crystal  symmetry  system  method  remark  result
α-cristobalite SiO2(101) with a single-silanol density of 4.9 nm⁻²  -  band of the umbrella of CH3 bonded to C (6 modes per cell) at the reacting site after the step O-H* + Mo(NtBu)2(NMe2)2 → O-Mo(NtBu)2(NMe2)* + HNMe2, 1.6 nm² supercell  PBEsol  not checked against measurements; the product may have lower forms  infrared intensity (per cell, field normal to the surface) 19 km/mol
Ti at the Mo(110)/N-terminated wurtzite AlN(000-1) coincidence interface  -  interfacial solute density of one atom per 0.84 nm², 6:5 surface cells in coincidence at 19.5°, AlN side strained by 1.4% and -0.6%  PBEsol  the same calculation in r2SCAN missed its lab check; an idealized interface, with no sites tried inside the AlN; includes a transfer of charge that parted faces wouldn't have  Rice-Wang change in the work of separation per solute atom (negative if embrittling) (solute on the AlN fracture surface) -4.98 eV
an isolated pair of neutral Sc and I atoms  -  lowest electronic state found, head-on collision, by centre-of-mass energy  scalar-relativistic CCSD(T)  not checked against measurements; less sure, as one determinant describes the pair poorly  distance of closest approach (at 3000 eV) 0.4227 Å
interstitial O in a stack of orthorhombic Hf0.5Zr0.5O2 between W(001) electrodes with 6.0 more O per nm²  -  in the electrode's outer plane at interface 2, 7.5×10¹³ per cm²  HSE06  one site in one model  Bader charge of the O atom -1.27 e
w-aluminium nitride  -  potassium-for-aluminum substitution, lowest-energy configuration for each charge state  r2SCAN  the spin is unsure; not checked against measurements  lowest principal value of the elastic dipole (positive if it expands the crystal) (charge 0) 18.0 eV; middle principal value of the elastic dipole (positive if it expands the crystal) (charge 0) 21.7 eV; highest principal value of the elastic dipole (positive if it expands the crystal) (charge 0) 21.9 eV
amorphous Ga2O3  -  Ga atom (bonded to 4 O; 3.79 Å from the defect) at interstitial H (charge -1; as a hydroxyl; nearest metals Ga at 2.3 Å, Ga at 2.5 Å, Ga at 2.6 Å, Ga at 2.9 Å and Ga at 3.2 Å)  r2SCAN  not checked against measurements; a learned potential made the glass; metals trap two of the electrons, and in HSE06 such forms are almost never as stable as charge +1; includes a lasting rearrangement of the glass; without the cell's charged background, about 0.2 eV higher per unit of positive charge; with the core hole its sign may differ  initial-state Ga 1s binding-energy shift (relative to its element's mean in the defect-free film) 0.15 eV; initial-state Ga 1s binding-energy shift (relative to the same atom without the defect) -0.11 eV
Mo(110) (clean surface)  -  reaction Et2S2 → C2H5S* + C2H5S* (Et2S2 = diethyl disulfide), A = 1.12 nm², P = 10 Pa  transition-state theory on rev-vdW-DF2//r²SCAN+rVV10  this method missed its lab check on sticking probabilities; an upper limit; no saddle was found  log10 of the net rate per site in s⁻¹, ignoring competing reactions (150 °C) 4.4; log10 of the net rate per site in s⁻¹, ignoring competing reactions (250 °C) 4.3; log10 of the net rate per site in s⁻¹, ignoring competing reactions (350 °C) 4.3; log10 of the net rate per site in s⁻¹, ignoring competing reactions (450 °C) 4.2
single Rh adatom on bare wurtzite ZnO(10-10)  -  -  PBEsol  the same calculation in r2SCAN+rVV10 missed its lab check on barriers  hopping diffusion barrier in the easiest direction 0.387 eV; hopping diffusion barrier in the second easiest direction 0.979 eV
ZnO (P63mc) with Ti on 2.08% of the Zn sites (8.8×10²⁰ cm⁻³)  -  periodic array of neutral dopants, at the undoped r2SCAN lattice, no spin-orbit coupling  TASK on r²SCAN geometries  not checked against measurements  Fermi level above the conduction band edge (undoped host with as many electrons in rigid bands) 1.400 eV; density of states at the Fermi level (undoped host with as many electrons in rigid bands) 2.5e+21 per eV per cm³
unimolecular decomposition of C3F6(g) to CF3CCF2(g) and F(g)  -  parent molecule: hexafluoropropene  CCSD(T)//ωB97X-D3(BJ)  not checked against measurements  bond dissociation energy at 0 K 5.10 eV
lithium substituting for zinc at the 180-degree domain wall on (10-10) in wurtzite ZnO  -  IDB* zigzag wall, q = -1, 101 Å² of wall per defect, wall kept planar as it moves  LDA on r²SCAN+rVV10 geometries  not checked against measurements  barrier for the same area of wall without the defect 1.590 eV
amorphous InGaZnO4 (cooled at 270 K/ps)  -  O atom (bonded to 2 In and 1 Ga; 3.76 Å from the defect) at an O vacancy (charge +2; the missing O was bonded to 2 In, 1 Ga and 1 Zn; nearest metals In at 2.3 Å, Zn at 2.5 Å, In at 3.0 Å, Ga at 3.3 Å and Ga at 3.4 Å)  LAK on r²SCAN geometries  such values missed their lab check; a learned potential made the glass; includes a lasting rearrangement of the glass  quadrupole coupling C_Q of ¹⁷O 4.66 MHz
polar orthorhombic (Pca21) ZrO2 with Y on 6.25% of the cation sites and compensating vacancies on 1.56% of the O sites  -  (111) film at +1% biaxial strain, one quasi-random Zr30Y2O63 cell  r²SCAN+rVV10  -  density 5.877 g/cm³; effective polar phonon frequency 286 cm-1
two-atom system of uncharged Fe and Cs in free space  -  for the lowest-energy unrestricted determinant found  scalar-relativistic r²SCAN  -  expectation value of S² (0.7 Å apart) 0.76; expectation value of S² (0.8 Å apart) 0.75; expectation value of S² (0.9 Å apart) 0.75; expectation value of S² (1 Å apart) 0.75; expectation value of S² (1.1 Å apart) 0.75; expectation value of S² (1.2 Å apart) 0.75
gas-phase dissociative ionization e⁻ + SiH3(nBu) → SiH2(nBu) + H⁺ + 2 e⁻  -  -  PBE0-D3(BJ)//ωB97X-D3(BJ)  not checked against measurements  thermochemical threshold energy at 0 K 17.37 eV
the reaction CH3C(CH2)N* → CH3C(CH)N* + H* on Si-terminated Mo3Si(110)  -  -  rev-vdW-DF2  not checked against measurements  reaction energy (each species adsorbed separately) 0.11 eV
anatase polymorph of TiO2 with 1 Sc and 1 V incorporated substitutionally at Ti sites for every 8 formula units  -  most stable of the configurations tested, unstressed P-42m structure, axes as in ideal anatase with a ≤ b, single-domain constant-strain values at 0 K  r²SCAN+rVV10 with PBEsol's Born charges and ε∞  this method missed its lab check  mean static permittivity 49.1; static permittivity along a 58.1; static permittivity along b 58.1; static permittivity along c 31.0
antipolar Pbca phase of Hf0.5Zr0.5O2 with Mg substituted on 3.12% of the cation sites and 1.56% of the O sites vacant for charge compensation  -  epitaxial constraint: polar phase (001), biaxial strain -1%, orientation of lowest energy for this phase, 1 SQS, Zr16Hf15MgO63  r²SCAN+rVV10  -  mean Bader charge of Mg 1.77 e; mean Bader charge of Hf 2.72 e; mean Bader charge of Zr 2.69 e; mean Bader charge of O -1.36 e
Cu_3/TiN(100) (clean surface)  -  no reaction with the surface  r²SCAN+rVV10  this method missed its lab check  energy of the heaped or upright form less the flat-lying form 0.15 eV
SnO2 (P42/mnm) with Sb on 2.08% of the Sn sites (5.7×10²⁰ cm⁻³)  -  periodic array of neutral dopants, at the undoped r2SCAN lattice, no spin-orbit coupling  r2SCAN  the same calculation in HSE06 missed its lab check  rise of the absorption edge (undoped host with as many electrons in rigid bands) 1.027 eV; optical effective mass (undoped host with as many electrons in rigid bands) 0.344 m_e; unscreened plasma energy (undoped host with as many electrons in rigid bands) 1.52 eV
cubic cobalt disilicide  #225  CaF2-type, under uniaxial tensile stress along [100]  r2SCAN  run without spin, though a magnetic state lies lower at the highest stress; past the first instability in r2SCAN  volume change (at 15% tensile strain) 4.1 %; volume change (at 17.5% tensile strain) 4.9 %; volume change (at 20% tensile strain) 5.9 %; volume change (at 22.5% tensile strain) 7.0 %; volume change (at 25% tensile strain) 8.2 %; volume change (at 27.5% tensile strain) 9.4 %
tetragonal dizirconium silicide  #140  Zr on Si's site paired with one Si vacancy  RPBE  the same calculation in r2SCAN missed its lab check on diffusion in compounds  effective formation energy (stoichiometric crystal at 300 °C) 5.00 eV
the reaction Ti(CH3C(CH2)CH3)I3* → TiI3* + CH3C(CH2)CH3* on Al-terminated γ-TiAl(110)  -  -  harmonic transition-state theory on r²SCAN+rVV10//rev-vdW-DF2  the same calculation in rev-vdW-DF2 missed its lab check on barriers; the energy of spin polarization is rev-vdW-DF2's; only an estimate, as no saddle converged; the slab's lower magnetic state isn't used  log10 of the forward rate constant in s⁻¹ (200 °C) 10.9; log10 of the forward rate constant in s⁻¹ (300 °C) 11.5; log10 of the forward rate constant in s⁻¹ (400 °C) 12.0; log10 of the backward rate constant in s⁻¹ (300 °C, per site at unit coverages) 6.8
pre-reaction adduct for gas-phase formation of MoOBr2 and Si(O)(OSiH3)3 from MoO2Br2 and Si(OSiH3)3  -  doublet; second reactant: a molecular model of an E′ centre, which is a threefold Si with an unpaired electron; surface modeled: silica  r²SCAN-D4//ωB97X-D3(BJ)  not checked against measurements  enthalpy at 298 K relative to the separated reactants -23.3 kJ/mol